Simulation summary

the anatase polymorph of TiO2 ((101)-oriented film under -2% biaxial strain, space group C2/m, axes of the ideal anatase cell, single domain, 0 K, constant strain) was studied in DFT-LDA (remark: the same calculation in r2SCAN+rVV10 missed its lab check), where its mean zero-frequency dielectric permittivity ε(0) equals 41.3, its static dielectric constant εs normal to the film plane equals 58.6, its static relative permittivity along the a axis equals 58.8, its total (electronic + ionic) dielectric constant along b equals 39.5 and its static permittivity parallel to the c axis equals 25.6.

Within DFT (r2SCAN), monoclinic HfO2 of space group P21/c doped with Al (12.5% of cation sites) and Si (6.25% of cation sites), compensated by vacancies on 3.12% of O sites (zero pressure, one Hf26Al4Si2O62 SQS) is found to have a mean strain-clamped static permittivity, electronic plus ionic of 17.0, a minimum principal value of the static relative permittivity tensor at fixed strain of 15.2, an intermediate principal component of the static permittivity tensor (clamped) of 17.5 and a largest principal static dielectric constant at fixed strain of 18.4.

Within r2SCAN+rVV10, Ta,N-codoped monoclinic HfO2 (P21/c) with Ta on 6.25% of cation sites and N on 3.12% of anion sites (zero pressure, one Hf30Ta2O62N2 SQS) is found to have a mean strain-clamped static permittivity, electronic plus ionic of 18.0, a minimum principal value of the static relative permittivity tensor at fixed strain of 14.5, an intermediate principal component of the static permittivity tensor (clamped) of 19.2 and a largest principal static dielectric constant at fixed strain of 20.3.

Within DFT (r2SCAN), Al-doped polar orthorhombic HfO2 (Pca2₁) with Al on 6.25% of cation sites and charge-compensating vacancies on 1.56% of O sites (film orientation (111), -2% biaxial strain, Hf30Al2O63 simulation cell, one quasi-random structure) (remark: not checked against measurements; the polar phase is strongly distorted) is found to have a mean strain-clamped static permittivity, electronic plus ionic of 25.3, a clamped out-of-plane dielectric constant of the film (static) of 24.3, an average high-frequency dielectric constant ε∞ of 4.59, a low-frequency dielectric constant along [100], the long axis, at constant strain of 18.5, a static dielectric constant along b at fixed strain of 28.2 and a static dielectric constant parallel to the polarization axis c at constant strain of 29.1.

Within r2SCAN+rVV10 with PBEsol's Born charges and ε∞, rock-salt MgO with 2 Be for Mg in 16 formula units (one quasi-random cell, (111) film clamped to the lattice of NbN, space group P1, pseudocubic axes a ≤ b ≤ c, single domain at 0 K and fixed strain) (remark: this method missed its lab check; r2SCAN+rVV10 misses the rise in permittivity seen in real (Be,Mg)O films) is found to have a mean zero-frequency dielectric permittivity ε(0) of 12.7, a static dielectric constant εs normal to the film plane of 12.2, a static relative permittivity along the a axis of 12.1, a total (electronic + ionic) dielectric constant along b of 12.2 and a static permittivity parallel to the c axis of 13.8.

Pca2₁ HfO2 with La on 12.5% and Nb on 12.5% of the cation sites (zero pressure, one Hf24La4Nb4O64 SQS) was studied in DFT-LDA, where its mean strain-clamped static permittivity, electronic plus ionic equals 27.2, its low-frequency dielectric constant along [100], the long axis, at constant strain equals 22.7, its static dielectric constant along b at fixed strain equals 28.5 and its static dielectric constant parallel to the polarization axis c at constant strain equals 30.6.

Within DFT (PBEsol), rutile TiO2 with 1 Ca for Ti and 1 O vacancy in 8 formula units (lowest arrangement found, stress-free, space group Cm, the ideal rutile cell's axes a ≤ b, single domain at 0 K and fixed strain) (remark: the same calculation in r2SCAN+rVV10 missed its lab check; undoped rutile TiO2 comes out much too soft) is found to have a mean zero-frequency dielectric permittivity ε(0) of 30.6, a static relative permittivity along the a axis of 30.4, a total (electronic + ionic) dielectric constant along b of 30.4 and a static permittivity parallel to the c axis of 30.8.

Sr-doped polar orthorhombic HfO2 (Pca2₁) with Sr on 6.25% of cation sites and charge-compensating vacancies on 3.12% of O sites (film orientation (001), +2% biaxial strain, Hf30Sr2O62 simulation cell, one quasi-random structure) was studied in DFT (r2SCAN) (remark: not checked against measurements), where its mean strain-clamped static permittivity, electronic plus ionic equals 25.2, its clamped out-of-plane dielectric constant of the film (static) equals 26.3, its average high-frequency dielectric constant ε∞ equals 4.57, its low-frequency dielectric constant along [100], the long axis, at constant strain equals 22.3, its static dielectric constant along b at fixed strain equals 26.8 and its static dielectric constant parallel to the polarization axis c at constant strain equals 26.3.

HfO2 with the monoclinic P21/c structure, Sm acceptors on 18.8% of the cation sublattice, O-site vacancies (4.69%) providing charge compensation (zero pressure, one Hf26Sm6O61 SQS) was studied in hybrid DFT (HSE06), where its mean strain-clamped static permittivity, electronic plus ionic equals 17.1, its minimum principal value of the static relative permittivity tensor at fixed strain equals 15.2, its intermediate principal component of the static permittivity tensor (clamped) equals 17.5 and its largest principal static dielectric constant at fixed strain equals 18.4.

t-ZrO2 (space group P42/nmc) co-doped with 12.5% Y and 6.25% Ti on cation sites plus 3.12% compensating V_O per O site (zero pressure, one Zr26Y4Ti2O62 SQS) was studied in DFT (r2SCAN) (remark: the same calculation in r2SCAN+rVV10 missed its lab check; the tetragonal cell is distorted, and is tetragonal only on average; the cell is held, and may deform if free), where its mean strain-clamped static permittivity, electronic plus ionic equals 35.5, its minimum principal value of the static relative permittivity tensor at fixed strain equals 25.8, its intermediate principal component of the static permittivity tensor (clamped) equals 39.2 and its largest principal static dielectric constant at fixed strain equals 41.4.

Within DFT (PBEsol), Pca2₁ ZrO2 with La on 3.12% and Ta on 3.12% of the cation sites (zero pressure, one Zr30LaTaO64 SQS) is found to have a mean strain-clamped static permittivity, electronic plus ionic of 27.3, a low-frequency dielectric constant along [100], the long axis, at constant strain of 23.3, a static dielectric constant along b at fixed strain of 30.1 and a static dielectric constant parallel to the polarization axis c at constant strain of 28.6.

Within DFT-LDA, t-phase ZrO2 (P42/nmc) doped with 6.25% Al (cation-site basis) and 3.12% F (anion-site basis) (zero pressure, one Zr30Al2O62F2 SQS) (remark: the same calculation in r2SCAN+rVV10 missed its lab check) is found to have a mean strain-clamped static permittivity, electronic plus ionic of 35.7, a minimum principal value of the static relative permittivity tensor at fixed strain of 21.0, an intermediate principal component of the static permittivity tensor (clamped) of 42.5 and a largest principal static dielectric constant at fixed strain of 43.5.

Within DFT (PBEsol), tetragonal (P42/nmc) ZrO2 with La on 12.5% of the cation sites and compensating vacancies on 3.12% of the O sites (clamped to the polar phase's (111) plane at +2% biaxial strain, in its own lowest orientation, one quasi-random Zr28La4O62 cell) (remark: the same calculation in r2SCAN+rVV10 missed its lab check; the tetragonal cell is distorted, and is tetragonal only on average) is found to have a mean strain-clamped static permittivity, electronic plus ionic of 29.4, an out-of-plane static permittivity at fixed strain, fourfold axis about 55° from the film normal of 26.2, a minimum principal value of the static relative permittivity tensor at fixed strain of 23.4, an intermediate principal component of the static permittivity tensor (clamped) of 30.9 and a largest principal static dielectric constant at fixed strain of 33.9.

Within hybrid DFT (HSE06), polar orthorhombic (Pca21) HfO2 with Al on 3.12% of the cation sites and F on 1.56% of the anion sites (stress-free, one quasi-random Hf31AlO63F cell) is found to have a mean strain-clamped static permittivity, electronic plus ionic of 20.9, a low-frequency dielectric constant along [100], the long axis, at constant strain of 18.1, a static dielectric constant along b at fixed strain of 22.6 and a static dielectric constant parallel to the polarization axis c at constant strain of 22.0.

Pca2₁ Hf0.5Zr0.5O2 with Ca on 6.25% and Nb on 12.5% of the cation sites (zero pressure, one Hf13Zr13Nb4Ca2O64 SQS) was studied in DFT-LDA, where its mean strain-clamped static permittivity, electronic plus ionic equals 24.8, its low-frequency dielectric constant along [100], the long axis, at constant strain equals 21.9, its static dielectric constant along b at fixed strain equals 27.5 and its static dielectric constant parallel to the polarization axis c at constant strain equals 25.2.

Within r2SCAN+rVV10 with PBEsol's Born charges and ε∞, perovskite KNbO3 ((001) film at +2% biaxial strain, space group Amm2, pseudocubic axes a ≤ b, single domain at 0 K and fixed strain) (remark: this method missed its lab check; the cell is polar, so this may be a frozen ferroelectric's response) is found to have a mean zero-frequency dielectric permittivity ε(0) of 47.1, a static dielectric constant εs normal to the film plane of 103, a static relative permittivity along the a axis of 19.4, a total (electronic + ionic) dielectric constant along b of 19.5 and a static permittivity parallel to the c axis of 103.